Computed values

When amorphous 29.9La2O3-48.1HfO2-22.1ZrO2 (mol%) is calculated with r2SCAN+rVV10 (remark: a learned potential made the glass; this method failed its lab check; its conductivities tend to be low), the Allen–Feldman thermal conductivity κAF at T = 600 K is 0.887 W/mK.
When a-Hf0.95Si0.05O0.8N0.8 is calculated with r2SCAN+rVV10 (remark: a learned potential made the glass; this method failed its lab check; its conductivities tend to be low), the Allen–Feldman thermal conductivity κAF at T = 100 K is 0.413 W/mK, the Allen–Feldman thermal conductivity κAF at T = 150 K is 0.562 W/mK, the Allen–Feldman thermal conductivity κAF at T = 200 K is 0.681 W/mK, the Allen–Feldman thermal conductivity κAF at T = 250 K is 0.770 W/mK, the Allen–Feldman thermal conductivity κAF at T = 400 K is 0.918 W/mK and the Allen–Feldman thermal conductivity κAF at T = 500 K is 0.965 W/mK.
We ran r2SCAN+rVV10 on amorphous 94ZrO2-6HfO2 (mol%) (remark: a learned potential made the glass; this method failed its lab check; its conductivities tend to be low) and found that its Allen–Feldman thermal conductivity κAF at T = 600 K is 1.22 W/mK.
When a-Sb29Ge21In10Se40 is calculated with r2SCAN+rVV10 (remark: a learned potential made the glass; this method failed its lab check; its conductivities tend to be low), the Allen–Feldman thermal conductivity κAF at T = 600 K is 0.178 W/mK.
When amorphous Al73Hf20Y7 oxide is calculated with r2SCAN+rVV10 (remark: a learned potential made the glass; this method failed its lab check; its conductivities tend to be low), the Allen–Feldman thermal conductivity κAF at T = 100 K is 0.423 W/mK, the Allen–Feldman thermal conductivity κAF at T = 150 K is 0.648 W/mK, the Allen–Feldman thermal conductivity κAF at T = 200 K is 0.825 W/mK, the Allen–Feldman thermal conductivity κAF at T = 250 K is 0.958 W/mK, the Allen–Feldman thermal conductivity κAF at T = 400 K is 1.18 W/mK and the Allen–Feldman thermal conductivity κAF at T = 500 K is 1.26 W/mK.
We ran r2SCAN+rVV10 on a-Si0.64Mg0.27Ca0.09O1.133N0.338 (remark: a learned potential made the glass; this method failed its lab check; its conductivities tend to be low) and found that its Allen–Feldman thermal conductivity κAF at T = 100 K is 0.478 W/mK, its Allen–Feldman thermal conductivity κAF at T = 150 K is 0.697 W/mK, its Allen–Feldman thermal conductivity κAF at T = 200 K is 0.851 W/mK, its Allen–Feldman thermal conductivity κAF at T = 250 K is 0.959 W/mK, its Allen–Feldman thermal conductivity κAF at T = 400 K is 1.14 W/mK and its Allen–Feldman thermal conductivity κAF at T = 500 K is 1.21 W/mK.
When amorphous 48.8Al2O3-27.2MgO-11.2B2O3-12.8TiO2 (mol%) is calculated with r2SCAN+rVV10 (remark: a learned potential made the glass; this method failed its lab check; its conductivities tend to be low), the Allen–Feldman thermal conductivity κAF at T = 600 K is 1.56 W/mK.
When a-Ge29S64Te7 is calculated with r2SCAN+rVV10 (remark: a learned potential made the glass; this method failed its lab check; its conductivities tend to be low), the Allen–Feldman thermal conductivity κAF at T = 100 K is 0.151 W/mK, the Allen–Feldman thermal conductivity κAF at T = 150 K is 0.170 W/mK, the Allen–Feldman thermal conductivity κAF at T = 200 K is 0.180 W/mK, the Allen–Feldman thermal conductivity κAF at T = 250 K is 0.186 W/mK, the Allen–Feldman thermal conductivity κAF at T = 400 K is 0.194 W/mK and the Allen–Feldman thermal conductivity κAF at T = 500 K is 0.196 W/mK.